Computed values

We ran r2SCAN on PtCu7 (space group Fm-3m) and found that its per-atom electron population of the occupied Pt(5d) states is 9.2, its mean energy of the filled platinum 5d states measured from the Fermi level is -3.61 eV, its per-atom electron population of the occupied Cu(3d) states is 9.8 and its mean energy of the filled copper 3d states measured from the Fermi level is -2.78 eV.
When In3SbS6 (space group P21/m) is calculated with r2SCAN+rVV10, the electron effective mass for density of states calculations is 1.4 m_0, the effective conduction band density of states (300 K) is 4e+19 per cm³, the energy separation between the two lowest conduction bands is 0.00 eV, the hole eff. mass is 2.1 m_0, the valence band DOS mass is 3.3 m_0 and the effective density of states in the valence band at room temperature is 1.5e+20 per cm³.
We ran r2SCAN+rVV10 shifted to the HSE06 gap on Ba4Sb2O (space group I4mm) and found that its calculated absorption onset relative to the band gap is 0.03 eV, its lowest photon energy with direct absorption coefficient α_dir ≥ 10 μm⁻¹ is 2.09 eV, its α_dir(589 nm) is 10 per μm and its photovoltaic efficiency limit of a 0.5 μm film from direct optical transitions is 31.8 %.
When LiSb2F7 (space group Pnma) is calculated with r2SCAN+rVV10, the minimum lithium–fluorine bond distance d_min is 1.89 angstrom and the minimum antimony–fluorine bond distance d_min is 1.94 angstrom.
When Hf2VPd (space group P4/mmm) is calculated with r2SCAN, the density of electronic states at εF is 0.83 per eV per atom.
When Th3P2N2 (space group R-3m) is calculated with r2SCAN, the calculated bandgap energy is 1.2 eV.
We ran HSE06 on ZnZr(SO4)3 (space group R3c) and found that its calculated bandgap energy is 5.9 eV.
When NASICON-type NaTi2(AsO4)3 is calculated with r2SCAN shifted to the HSE06 gap, the long-wavelength limit of the optical refractive index n∞ is 1.83, the clamped-ion dielectric permittivity ε(∞) is 3.36, the optical constant n at 589 nm is 1.88, the Δn (long-wavelength limit) is 0.001, the Δn at 589 nm is 0.001 and the Abbe no. is 26.